BiLiMn [P4/nmm] was studied in DFT (PBEsol), where its volume equals 22.4 A^3/atom.
Fe2GaInMn4 [Pmmm] was studied in vdW-DF-cx (remark: doubtful: it includes the strain energy of another functional's geometry), where its E_form equals 0.19 eV atom⁻¹.
Within MS0, Ag2CdSe4Si [I-42m] is found to have a volume of 25.6 A^3/atom.
Within MACE-MPA-0 (machine-learned potential), V7Fe [I4/mmm] is found to have a C44 of 55.06 GPa, a polycrystalline Poisson's ratio ν (Hill average) of 0.364, a polycrystalline longitudinal sound velocity of 6.802 km/s, a speed of sound (shear waves, polycrystal) of 3.144 km/s and a θ_D from elastic constants of 449.1 K.